DFT results

We ran ωB97M-V//ωB97X-D3(BJ) on the gas-phase oxygen transfer Pt(acac)2 + N2O → PtO(acac)2 + N2 (acac: acetylacetonate) and found that its Eckart tunneling correction factor for the highest transition state at 100 °C is 1.4, its Eckart tunneling correction factor for the highest transition state at 200 °C is 1.2, its Eckart tunneling correction factor for the highest transition state at 300 °C is 1.1 and its Eckart tunneling correction factor for the highest transition state at 400 °C is 1.1. When the gas-phase reaction PtCl2(CO)2 + H2O2 → Pt(OOH)Cl(CO)2 + HCl is calculated with ωB97M-V//ωB97X-D3(BJ), the Eckart tunneling correction factor for the highest transition state at 100 °C is 1, the Eckart tunneling correction factor for the highest transition state at 200 °C is 1, the Eckart tunneling correction factor for the highest transition state at 300 °C is 1 and the Eckart tunneling correction factor for the highest transition state at 400 °C is 1. When the gas-phase ligand exchange SiH2I2 + Al(N(CH3)2)3 → SiHI2N(CH3)2 + AlH(N(CH3)2)2 is calculated with ωB97M-V//ωB97X-D3(BJ), the Eckart tunneling correction factor for the highest transition state at 100 °C is 1, the Eckart tunneling correction factor for the highest transition state at 200 °C is 1, the Eckart tunneling correction factor for the highest transition state at 300 °C is 1 and the Eckart tunneling correction factor for the highest transition state at 400 °C is 1. We ran ωB97M-V//ωB97X-D3(BJ) on the gas-phase ligand-exchange reaction RuOF4 + Al(CH3)2Cl → RuOClF3 + Al(CH3)2F and found that its Eckart tunneling correction factor for the highest transition state at 100 °C is 1, its Eckart tunneling correction factor for the highest transition state at 200 °C is 1, its Eckart tunneling correction factor for the highest transition state at 300 °C is 1 and its Eckart tunneling correction factor for the highest transition state at 400 °C is 1. When the gas-phase reaction Mo(MeCp)(CO)2(NO) + SiH(OSiH3)3 → MoH(CO)2(NO) + Si(OSiH3)3(cyclo[C(CH3)CHCHCHCH]) (second reactant: a molecular model of a hydride; surface modeled: silica) is calculated with ωB97M-V//ωB97X-D3(BJ), the Eckart tunneling correction factor for the highest transition state at 100 °C is 1, the Eckart tunneling correction factor for the highest transition state at 200 °C is 1, the Eckart tunneling correction factor for the highest transition state at 300 °C is 1 and the Eckart tunneling correction factor for the highest transition state at 400 °C is 1. When the gas-phase ligand-exchange reaction ReCl5 + SiH(CH3)3 → ReHCl4 + SiCl(CH3)3 is calculated with ωB97M-V//ωB97X-D3(BJ), the Eckart tunneling correction factor for the highest transition state at 100 °C is 1, the Eckart tunneling correction factor for the highest transition state at 200 °C is 1, the Eckart tunneling correction factor for the highest transition state at 300 °C is 1 and the Eckart tunneling correction factor for the highest transition state at 400 °C is 1. We ran ωB97M-V//ωB97X-D3(BJ) on the vapor-phase oxidative addition (OA) step Rh(CH2CHCH2)(CO)2 + HBr → RhH(CH2CHCH2)Br(CO)2 and found that its Eckart tunneling correction factor for the highest transition state at 100 °C is 1, its Eckart tunneling correction factor for the highest transition state at 200 °C is 1, its Eckart tunneling correction factor for the highest transition state at 300 °C is 1 and its Eckart tunneling correction factor for the highest transition state at 400 °C is 1. We ran ωB97M-V//ωB97X-D3(BJ) on the gas-phase protolysis MoCp2Cl2 + HCOOH → Mo(HCOO)CpCl2 + CpH and found that its Eckart tunneling enhancement factor at 100 °C for the highest TS of the reaction on the triplet surface is 4.7, its Eckart tunneling enhancement factor at 200 °C for the highest TS of the reaction on the triplet surface is 2.4, its Eckart tunneling enhancement factor at 300 °C for the highest TS of the reaction on the triplet surface is 1.8 and its Eckart tunneling enhancement factor at 400 °C for the highest TS of the reaction on the triplet surface is 1.5. We ran ωB97M-V//ωB97X-D3(BJ) on the gas-phase reaction Ru(cyclo[CHCHCHCHN])(EtCp) + Si(CH3)(OSiH3)3 → Ru(cyclo[CHCHCHCHN])(CH3) + Si(OSiH3)3(cyclo[C(CH2CH3)CHCHCHCH]) (second reactant: a molecular model of a methyl; surface modeled: a low-k organosilicate) and found that its Eckart tunneling correction factor for the highest transition state at 100 °C is 1, its Eckart tunneling correction factor for the highest transition state at 200 °C is 1, its Eckart tunneling correction factor for the highest transition state at 300 °C is 1 and its Eckart tunneling correction factor for the highest transition state at 400 °C is 1. We ran ωB97M-V//ωB97X-D3(BJ) on the gas-phase silylation Mo(N(CH3)2)4 + SiH2Cl2 → Mo(N(CH3)2)3(SiHCl2) + HN(CH3)2 and found that its Eckart tunneling correction factor for the highest transition state at 100 °C is 1.4, its Eckart tunneling correction factor for the highest transition state at 200 °C is 1.2, its Eckart tunneling correction factor for the highest transition state at 300 °C is 1.1 and its Eckart tunneling correction factor for the highest transition state at 400 °C is 1.1. When the gas-phase abstraction reaction of GaF3 with GeH3 to give GaF2 and GeH3F is calculated with ωB97M-V//ωB97X-D3(BJ), the Eckart tunneling correction factor for the highest transition state at 100 °C is 1, the Eckart tunneling correction factor for the highest transition state at 200 °C is 1, the Eckart tunneling correction factor for the highest transition state at 300 °C is 1 and the Eckart tunneling correction factor for the highest transition state at 400 °C is 1. We ran ωB97M-V//ωB97X-D3(BJ) on the gas-phase reaction Nb(CH3O)5 + HCl → Nb(CH3O)4Cl + CH3OH and found that its Eckart tunneling correction factor for the highest transition state at 100 °C is 1, its Eckart tunneling correction factor for the highest transition state at 200 °C is 1, its Eckart tunneling correction factor for the highest transition state at 300 °C is 1 and its Eckart tunneling correction factor for the highest transition state at 400 °C is 1.